Q: What does SevenNet-l3i5 (machine-learned potential) give for V_Cd⁰ in rhombohedral ordered Cd₀.₅Zn₀.₅Se₀.₅Te₀.₅ (R3m, rhombohedral) (pure-element reservoirs, 28-atom supercell)?
A: The formation enthalpy is 2.21 eV.

Q: What does PET-OMat-S (machine-learned potential) give for V_In⁰ in zinc-blende indium arsenide (32-atom supercell, As-rich conditions)?
A: The formation enthalpy is 2.66 eV.

Task: estimate the PET-MAD-S 1.6 (machine-learned potential) result for a neutral Zr vacancy (site 4 of 4) in Hf2Zr4CN5 (P3m1) (36-atom cell, from the pure elements).
Answer: formation enthalpy 2.75 eV

Task: estimate the PBEsol result for V_W⁰ in trigonal ordered W₀.₅Mo₀.₅S₀.₅Se₁.₅ (P3m1, trigonal) (-2% biaxial (0001) strain, 24-atom supercell, elemental reference states) (remark: doubtful: it includes the strain energy of another functional's geometry).
Answer: formation enthalpy 5.30 eV